DFT results

| compound | symmetry | case | functional | remark | result |
|---|---|---|---|---|---|
| Y2S3 | Pnma | p-type carriers | r2SCAN+SOC | The undoped crystal's own electrons and holes change the coefficient by 10 μV/K or more up to 10¹⁸ per cm³ at 900 K, and the second set's often at heavier doping and lower temperature too. Those values hang on the gap, and on giving electrons and holes the same relaxation time. r2SCAN usually makes a gap too narrow. HSE06 gives these bands a gap of 1.44 eV | maximum S²σ/τ at room temperature 5.8 ×10¹⁰ W/(m K² s); maximum S²σ/τ at 600 K 13 ×10¹⁰ W/(m K² s); maximum S²σ/τ at 900 K 18 ×10¹⁰ W/(m K² s) |
| Cs2Pt3S4 | Fmmm | p-type carriers | HSE06+SOC | - | maximum PF/τ at room temperature with a Seebeck coefficient of at least 100 μV/K in magnitude 6.8 ×10¹⁰ W/(m K² s) |
| CaSnSeS | Pmm2 | p-type carriers | HSE06+SOC | - | maximum S²σ/τ at room temperature 2.7 ×10¹⁰ W/(m K² s); maximum S²σ/τ at 600 K 13 ×10¹⁰ W/(m K² s); maximum S²σ/τ at 900 K 32 ×10¹⁰ W/(m K² s) |
| BiI3 | P-31m | holes | HSE06+SOC | - | maximum S²σ/τ at room temperature 12 ×10¹⁰ W/(m K² s); maximum S²σ/τ at 600 K 23 ×10¹⁰ W/(m K² s); maximum S²σ/τ at 900 K 30 ×10¹⁰ W/(m K² s) |
| Mg2TiTa2N6 | C2/m | p-type carriers | r2SCAN+SOC | The undoped crystal's own electrons and holes change the coefficient by 10 μV/K or more up to 10¹⁸ per cm³ at 900 K, and the second set's often at heavier doping and lower temperature too. Those values hang on the gap, and on giving electrons and holes the same relaxation time. r2SCAN usually makes a gap too narrow. HSE06 gives these bands a gap of 1.65 eV | maximum S²σ/τ at room temperature 23 ×10¹⁰ W/(m K² s); maximum S²σ/τ at 600 K 58 ×10¹⁰ W/(m K² s); maximum S²σ/τ at 900 K 90 ×10¹⁰ W/(m K² s) |
| BiCuOSe | P4/nmm | p-type carriers | r2SCAN+SOC | The undoped crystal's own electrons and holes change the coefficient by 10 μV/K or more up to 10¹⁸ per cm³ at 300 K, up to 10²⁰ at 600 K and up to 10²⁰ at 900 K, and the second set's often at heavier doping and lower temperature too. Those values, of which some even have their sign reversed, hang on the gap, and on giving electrons and holes the same relaxation time. r2SCAN usually makes a gap too narrow. HSE06 gives these bands a gap of 0.72 eV | maximum S²σ/τ at room temperature 33 ×10¹⁰ W/(m K² s); maximum S²σ/τ at 600 K 50 ×10¹⁰ W/(m K² s); maximum S²σ/τ at 900 K 59 ×10¹⁰ W/(m K² s) |
| Ba4SbPO | I4mm | electrons | r2SCAN+SOC | The undoped crystal's own electrons and holes change the coefficient by 10 μV/K or more up to 10¹⁸ per cm³ at 900 K, and the second set's often at heavier doping and lower temperature too. Those values hang on the gap, and on giving electrons and holes the same relaxation time. r2SCAN usually makes a gap too narrow. HSE06 gives these bands a gap of 1.07 eV | maximum PF/τ at 600 K with a Seebeck coefficient of at least 100 μV/K in magnitude 6.9 ×10¹⁰ W/(m K² s); maximum PF/τ at 900 K with a Seebeck coefficient of at least 100 μV/K in magnitude 12 ×10¹⁰ W/(m K² s) |
| Mg2TeSe | P3m1 | holes | HSE06+SOC | - | maximum S²σ/τ at room temperature 6.3 ×10¹⁰ W/(m K² s); maximum S²σ/τ at 600 K 12 ×10¹⁰ W/(m K² s); maximum S²σ/τ at 900 K 18 ×10¹⁰ W/(m K² s) |